Calculated properties

| Compound | System | Functional | Remark | Result |
|---|---|---|---|---|
| CH2CCCHCHCH* → CH2CCCHCHC* + H* on Rh(211) | - | harmonic transition-state theory on RPBE//rev-vdW-DF2 | - | log10 of the forward rate constant in s⁻¹ (200 °C) 8.6; log10 of the forward rate constant in s⁻¹ (300 °C) 9.5; log10 of the forward rate constant in s⁻¹ (400 °C) 10.1; log10 of the backward rate constant in s⁻¹ (300 °C, per site at unit coverages) 6.0 |
| F on O's site in amorphous In-Ga-Zn oxide (In:Ga:Zn = 3:1:1) | at an O site originally bonded to In at 2.03 Å, In at 2.06 Å, In at 2.09 Å | HSE06 (relaxed in HSE06) | a learned potential made the glass; not checked against measurements; one site in one model | reaction energy of filling the O vacancy (negative if favourable) (from ½F2, charge 0 when empty and +1 when filled, Fermi level at the conduction band minimum) -4.51 eV; reaction energy of filling the O vacancy (negative if favourable) (from ½F2, charge +2 when empty and +1 when filled, Fermi level at the conduction band minimum) -4.36 eV |
| low-density amorphous SiO2 network | reaction Si-O + HF → Si-F + H-O of one molecule with one Si-O bond, for one 1.62 Å Si–O bond chosen for its low-energy transition state, attacked Si coordinated by 4 O, leaving O by 2 Si, Si–O–Si angle 129° | r²SCAN on r²SCAN+rVV10 geometries | barely checked against measurements; the glass is a bond-switching model; probably about 0.2 eV too low, to judge by coupled cluster on molecules; the attacked bond doesn't fully break | transition-state energy (relative to the free gas and the empty glass) 0.46 eV; activation barrier (from the molecule's lowest state beside the bond) 0.74 eV |
| gas-phase dissociation RuMe(CO)2⁺ → RuMe(CO)⁺ + CO | - | ωB97M-V//ωB97X-D3(BJ) | not checked against measurements | dissociation energy at 0 K 1.81 eV |
| interstitial H near the interface of amorphous HfO2 on amorphous SiO2 | 0.4 Å into the amorphous SiO2 from interface 2, bonded to 1 O at charge +1, bonded to 1 Si at charge -1 | HSE06 | one site in one model | net spin moment (charge state +1) 0.00 μB; length of the H atom's shortest bond, to O (charge state +1) 1.007 Å; intrinsic atomic orbital (IAO) charge of the H atom (charge state +1) 0.39 e |
| the gas-phase dissociative ionization e⁻ + HfCl4(NMe3) → HfCl4⁺ + NMe3 + 2 e⁻ | - | r²SCAN-D4//ωB97X-D3(BJ) | not checked against measurements | thermochemical threshold energy at 0 K 12.19 eV |
| breakdown of CH3CO already adsorbed on iridium (211) into CH3* and CO* | - | rev-vdW-DF2 | not checked against measurements | reaction energy (each species adsorbed separately) -0.80 eV |
| cubic BN | phosphorus substitutional on boron (P_B), under the most favourable growth conditions for the dopant, Δμ_P = 0 eV and Δμ_B = -1.6 eV relative to the elemental phases | r²SCAN with HSE06 band edges | not checked against measurements | formation energy with Fermi level at valence band top (charge +1) 3.06 eV; formation energy with Fermi level at valence band top (charge 0) 7.65 eV |